## UOs2Si2 (I4/mmm), (112) surface
DFT-r2SCAN results
E_surf: 2.31 J/m2

## cubic ThRu(210) (Pm-3m)
DFT-PBE results
E_surf: 0.98 J/m2